Computed values

tetragonal P42/nmc ZrO2 co-doped with Y on 6.25% of cation sites and H on 3.12% of anion sites, stress-free, one quasi-random Zr30Y2O62H2 cell / r2SCAN+rVV10 (remark: not checked against measurements) / min(a_pc, b_pc, c_pc) 5.093 angstrom / intermediate pseudo-cubic cell parameter 5.097 angstrom / longest pseudocubic lattice constant 5.198 angstrom
ZrO2 in the monoclinic P21/c phase with cation-site fractions of 6.25% La and 6.25% Sc and a compensating O-site vacancy fraction of 3.12%, stress-free, one quasi-random Zr28La2Sc2O62 cell / DFT (r2SCAN) (remark: not checked against measurements) / min(a_pc, b_pc, c_pc) 5.189 angstrom / intermediate pseudo-cubic cell parameter 5.240 angstrom / longest pseudocubic lattice constant 5.331 angstrom
P42/nmc polymorph of ZrO2 with an overall cation-site Al occupancy of 12.5%, a compensating O-site vacancy fraction of 3.12% and the dopants ordered to fill contiguous cation planes one at a time, perpendicular to the polar polymorph's c axis, stress-free, Zr28Al4O62 cell / DFT (r2SCAN) (remark: not checked against measurements; the tetragonal cell has distorted in this method) / min(a_pc, b_pc, c_pc) 5.056 angstrom / intermediate pseudo-cubic cell parameter 5.087 angstrom / longest pseudocubic lattice constant 5.236 angstrom
P21/c HfO2 with 6.25% of the cations replaced by La, charge-balanced by O vacancies at 1.56% site concentration, clamped to the polar phase's (111) plane at +3% biaxial strain, in its own lowest orientation, one quasi-random Hf30La2O63 cell / DFT (r2SCAN) (remark: not checked against measurements) / min(a_pc, b_pc, c_pc) 5.015 angstrom / intermediate pseudo-cubic cell parameter 5.186 angstrom / longest pseudocubic lattice constant 5.351 angstrom